DFT results

formula  space group  system  theory  remark  result
the reaction AlH(CH3)2* + TiF4* → AlH(CH3)2F* + TiF3* on Al-terminated Al3Ti(110)  -  -  harmonic transition-state theory on r²SCAN+rVV10//rev-vdW-DF2  the same calculation in rev-vdW-DF2 missed its lab check on barriers  lg(kf/s⁻¹) at 200 °C, site-normalised, unit coverages 2.4; lg(kf/s⁻¹) at 300 °C, site-normalised, unit coverages 4.4; lg(kf/s⁻¹) at 400 °C, site-normalised, unit coverages 5.8
rutile (TiO2)  -  manganese-for-titanium substitution  DD-RSH-CAM  this charge state isn't settled  nearest-neighbor Mn-O distance (charge state +3) 1.84 Å; off-centre displacement of the Mn atom at charge +3 0.08 Å; nearest-neighbor Mn-O distance (charge state +2) 1.89 Å; off-centre displacement of the Mn atom at charge +2 0.01 Å; nearest-neighbor Mn-O distance (charge state 0) 1.90 Å; off-centre displacement of the Mn atom at charge 0 0.00 Å
CH2OH adsorbed on Mo(110) precovered with 6.2 Br per nm²  -  1.12 nm² cell  RPBE//rev-vdW-DF2  the same calculation in rev-vdW-DF2 missed its lab check on clean surfaces  formation energy taking CH4(g), H2O(g) and H2(g) as reference states 2.01 eV; change in E_ads with respect to the pristine surface (positive = less strongly bound) 0.68 eV
non-crystalline Ta2O5 with 4.7 surface OH per nm²  -  reaction O-H* + TaCl5 → O-TaCl4* + HCl (first ligand exchange), 1.27 nm² cell  rev-vdW-DF2//r²SCAN+rVV10  r2SCAN+rVV10 missed its lab check on barriers; one patch of a glass that a learned potential made; other bonds change too  activation barrier from the adsorbed state 0.48 eV; apparent activation energy (TS relative to the separated reactants) -1.78 eV; barrier for the back reaction out of an intermediate 0.06 eV; maximum uphill energy along the full pathway through desorption, from any state to any later one 0.91 eV
reduced-density amorphous InGaZnO4 (ρ = 5.53 g cm⁻³)  -  Zn atom (neighbours O at 1.87, 1.94, 2.01 and 2.14 Å; nearest metal Ga at 2.90 Å), defect-free, quenched sample 6  HSE06 ΔSCF on r²SCAN geometries  not checked against measurements; a learned potential made the glass  Zn 2p XPS binding energy shift vs. the mean over Zn atoms in the defect-free film 0.35 eV
SiC  P63mc  interstitial H at the core of the basal 90° Shockley partial dislocation with Si core atoms, 4H polytype, Burgers vector 1/3⟨1-100⟩, line along ⟨11-20⟩, glide plane (0001), core structure: glide set, with the single-period reconstruction, one defect per 12.3 Å of line  r2SCAN  not checked against measurements  Fermi level above the bulk VBM at which the defect at the core changes between charge states +1 and 0 1.41 eV; Fermi level above the bulk VBM at which the defect at the core changes between charge states 0 and -1 1.59 eV; ε(+1/-1) − E_VBM in the bulk 1.35 eV
alpha-quartz GeO2  -  ruthenium-for-germanium substitution, with the pure elements as reservoirs  r²SCAN with HSE06 band edges  not checked against measurements  defect formation energy at mid-gap 4.29 eV; favoured charge state with the Fermi energy at the middle of the band gap 1 e
gas-phase dissociative ionization e⁻ + AsH2(NEtMe) → AsH(NEtMe) + H⁺ + 2 e⁻  -  -  PBE0-D3(BJ)//ωB97X-D3(BJ)  not checked against measurements  thermochemical threshold at 0 K 16.35 eV
gaseous Zn(OAc)⁻  -  singlet, rearranged, anion of: (acetato)zinc  ωB97X-D3(BJ)  -  zero-point vibrational energy 1.355 eV; lowest normal-mode frequency (harmonic) 49 cm^-1; max. harmonic vib. freq. 3149 cm^-1
Rh + SiH3 dissociation channel of the isolated Rh(SiH3) molecule  -  -  CCSD(T)//ωB97X-D3(BJ)  not checked against measurements; a ground state's spin is unsure; an atom's spin-orbit lowering may be too small  0 K bond dissociation energy 2.85 eV
La-doped polar orthorhombic ZrO2 (Pca2₁) with La on 12.5% of cation sites and charge-compensating vacancies on 3.12% of O sites  -  (001) film at +2% biaxial strain, one quasi-random Zr28La4O62 cell, single domain, axis 1 the long one and 3 along the polarization as counted from fluorite  r²SCAN+rVV10  not checked against measurements; the polar phase is strongly distorted  effective piezoelectric coefficient d33,f of a clamped film along the film normal -1.76 pm/V
cubic Y2O3  -  erbium-for-yttrium substitution, on the 24d site with 6 O neighbours at a mean 2.28 Å  r2SCAN  this charge state isn't settled  nearest-neighbor Er-O distance (charge state +1) 2.21 Å; off-centre displacement of the Er atom at charge +1 0.12 Å; nearest-neighbor Er-O distance (charge state -1) 2.21 Å; off-centre displacement of the Er atom at charge -1 0.12 Å
β-Si3N4  P63/m  silicon–nitrogen divacancy, on the N site with 3 Si neighbours at a mean 1.74 Å, net spin 0 μB at charge -1 and 1 μB at charge -2, in a metastable form at charge -2  HSE06  a lower electronic state was found; one charge is never the lowest (negative U); one vibration describes it poorly; such values missed their lab check  Huang–Rhys factor on the q = -1 potential energy surface, starting from the q = -2 structure 26; effective phonon energy at charge -1, -1/-2 configuration coordinate 93 meV; Huang–Rhys factor on the q = -2 potential energy surface, starting from the q = -1 structure 99; effective phonon energy at charge -2, -1/-2 configuration coordinate 29 meV
CH3CH2CH(ads) → CH3CH2C(ads) + H(ads) on Si-terminated tetragonal MoSi2(112)  -  -  optB88-vdW//rev-vdW-DF2  not checked against measurements  ΔE_rxn (species adsorbed separately) -0.35 eV
Be,O-codoped wurtzite Al0.75Sc0.25N with 8.33% of the cation sites occupied by Be and 8.33% of the anion sites by O  -  stress-free, one quasi-random Al32Sc12Be4N44O4 cell, single domain  PBEsol  not checked against measurements  elastic constant C11 277 GPa; elastic constant C12 125 GPa; elastic constant C13 113 GPa; elastic constant C33 206 GPa; elastic constant C44 94 GPa
gas-phase reaction P(NHMe)3 → PH(NHMe)2 + HN=CH2  -  -  PBE0-D3(BJ)  -  transition-state imaginary wavenumber (magnitude) 791 cm^-1; TS C-H bond distance (cleaving bond) 2.038 Å; TS P-N bond distance (cleaving bond) 1.627 Å; P-H distance of the forming bond at the TS 1.448 Å
gaseous WO2(OMe)2  -  name: dimethoxodioxotungsten  ωB97M-V//ωB97X-D3(BJ)  not checked against measurements  IP_vert 10.70 eV; adiabatic ionisation energy 10.04 eV; adiabatic EA 0.96 eV; vertical detachment energy of the anion 2.26 eV
La-doped polar orthorhombic (Pca2_1) Hf0.5Zr0.5O2 with La on 6.25% of cation sites, compensating vacancies on 1.56% and uncompensated vacancies on 1.56% of the O sites  -  stress-free, one quasi-random Hf15Zr15La2O62 cell, single domain, axis 1 the long one and 3 along the polarization as counted from fluorite  HSE06  not checked against measurements  elastic constant C44 88 GPa; elastic constant C55 74 GPa; elastic constant C66 108 GPa
gas-phase reaction ZnCl(StBu) → ZnCl + StBu  -  -  CCSD(T)//PBE0-D3(BJ)  not checked against measurements  reaction enthalpy for bond cleavage at 298 K 343.6 kJ/mol
the reaction CH3NC* → CH2NC* + H* on Rh(111)  -  -  RPBE//rev-vdW-DF2  not checked against measurements  ΔE_rxn (species adsorbed separately) 0.29 eV
Si–O bond cleavage in Si(OSiH3)2(OH)-OSiH3 (SiO2 cluster model) by HF with HCl in aqueous solution  -  3 further explicit waters, etchant at 1 mol/L, its parts already together, associative path  PBE0-D3(BJ)/SMD//B3LYP-D4  this method missed its lab check; in ωB97M-V/SMD it lies below a neighboring minimum, so is no barrier from that side; a structure keeps a stray imaginary mode  ΔG(TS3, H transfer) vs. separated reactants at 25 °C 47.1 kJ/mol
a shorted capacitor of tetragonal (P4mm) BaTiO3 (001) between Ir(001) electrodes  -  16 cation planes thick, ending in TiO2 below and BaO above, fcc Ir strained to fit the film, abrupt single-domain model, polarized toward the top interface, planes counted from the interface that the polarization points away from  r²SCAN+rVV10  not checked against measurements  electronic density of states D(EF) in cation layer 13 0.00036 per eV per cation; electronic density of states D(EF) in cation layer 14 0.00013 per eV per cation; electronic density of states D(EF) in cation layer 15 0.0068 per eV per cation; electronic density of states D(EF) in cation layer 16 0.018 per eV per cation
non-crystalline HfO2 with 6.7 surface OH groups per square nanometer  -  reaction OH* + BuPO3H2 → O2P(OH)Bu* + H2O (BuPO3H2 = butylphosphonic acid), 1.19 nm² cell, gas at 10 Pa  transition-state theory on HSE06-D3(BJ)//r²SCAN+rVV10  not checked against measurements; one patch of a glass that a learned potential made; with estimated vibrations  Arrhenius activation energy for desorption of the gaseous product at 250 °C 0.45 eV; log10 of the desorption rate constant of the gaseous product in s⁻¹ at 250 °C 12.7
Cu2O(100) with 5.6 bridging OH per 100 Å² (model for the native oxide on copper)  -  reaction C4H9S* → C4H8 + SH* at a full inhibitor layer of butanethiol (bound by BuSH + OH* → C4H9S* + H2O; 5.6 per nm²), 1.43 nm² cell  transition-state theory on HSE06-D3(BJ)//r²SCAN+rVV10  r2SCAN+rVV10 missed its lab check on layers' densities and losses  log10 of the net turnover frequency in s⁻¹ at 150 °C, neglecting competing reactions -20.5; log10 of the net turnover frequency in s⁻¹ at 250 °C, neglecting competing reactions -14.1; log10 of the net turnover frequency in s⁻¹ at 350 °C, neglecting competing reactions -9.7; log10 of the net turnover frequency in s⁻¹ at 450 °C, neglecting competing reactions -6.5
amorphous indium gallium zinc oxide with an atomic ratio of In:Ga:Zn = 1:3:6  -  O atom (neighbours Zn at 1.90 Å (which has 3 O), Ga at 1.93 Å (4 O), Zn at 1.95 Å (4 O), Zn at 2.21 Å (4 O); 2.63 Å from the defect) at an O vacancy holding one H (charge +1; as H on metal; the missing O was bonded to 1 Ga and 3 Zn; nearest metals Ga at 1.7 Å, Zn at 2.1 Å, Zn at 2.4 Å, Zn at 2.8 Å and Zn at 3.3 Å)  LAK ΔSCF on r²SCAN geometries  not checked against measurements; a learned potential made the glass; without the cell's charged background, about 0.2 eV higher per unit of positive charge  O 1s XPS binding energy shift vs. the mean over O atoms in the defect-free film 0.25 eV
VSi2  P6222  free-standing 0.74 nm thick (10-10) film, 11 atomic layers, both faces Si-terminated and cut 0.64 Å above the next Si layer, 300 K, current along [0001]  r2SCAN  not checked against measurements  ballistic electrical conductance per unit transverse length 3.75 G₀/nm; ballistic Landauer conductance per cross-sectional area G/A 0.392 ×10¹⁵ S/m²; Sharvin conductance per unit area relative to the bulk value 0.972; σ/σ_bulk in the constant relaxation time approximation with τ = τ_bulk 0.516
Gd-doped polar orthorhombic Hf0.5Zr0.5O2 (Pca2₁) with Gd on 6.25% of cation sites and charge-compensating vacancies on 1.56% of O sites  -  clamped to the polar phase's (111) plane at +2% biaxial strain, in its own lowest orientation, one quasi-random Hf15Zr15Gd2O63 cell  LDA  not checked against measurements  shortest axis of the pseudocubic unit cell 5.059 Å; intermediate axis length of the pseudocubic unit cell 5.079 Å; long-axis lattice parameter of the pseudocubic cell 5.249 Å
zinc-blende InP  -  antimony-for-indium substitution, neutral  HSE06 (partly with r²SCAN force constants) + T-matrix and Boltzmann transport  the same calculation in r2SCAN missed its lab check; from a small supercell, whose images affect the defect strongly; the force constants are rough  κL at 300 K with 1 × 10¹⁷ defects/cm³ 68.8 W/(m·K); lattice thermal conductivity κL (300 K, 1e18 defects/cm³) 56.7 W/(m·K); lattice thermal conductivity (LTC) with 1 × 10^19 defects/cm^3 at T = 300 K 36.9 W/(m·K); lattice thermal conductivity (LTC) with 1 × 10^20 defects/cm^3 at T = 300 K 18.3 W/(m·K); κ_lat(300 K) at a defect concentration of 1×10²¹ cm⁻³ 6.10 W/(m·K)
manganese at the asymmetric Σ9 (111)/(-1-15)[1-10] tilt boundary in face-centered cubic copper  -  substituting for Cu 1.2 Å from the boundary plane, one solute atom per 1.00 nm²  r2SCAN  this method missed its lab check  segregation energy relative to a substitutional site in bulk Cu (negative = favorable segregation) -0.17 eV
nonstoichiometric perovskite SrTiO3 missing 1 Sr and 1 O per 4-formula-unit supercell  -  lowest arrangement found, stress-free, space group P1, pseudocubic axes a ≤ b ≤ c  PBEsol  not checked against measurements; functionals disagree on whether it's polar; omits the quantum motion that keeps real SrTiO3 non-polar; includes local shifts around the defects  mean polar displacement Δ_Ti along a 0.064 Å; mean Ti polar displacement along the b axis 0.156 Å; mean polar displacement Δ_Ti along c 0.038 Å
gaseous BCl3(py)  -  name: trichloro(pyridine)boron  ωB97X-D3(BJ)  -  zero-point vibrational energy 2.751 eV
CH3NC(CH3)NC* → CH2NC(CH3)NC* + H* on Ni(111)  -  -  r²SCAN+rVV10//rev-vdW-DF2  not checked against measurements  ΔE_rxn (species adsorbed separately) 0.16 eV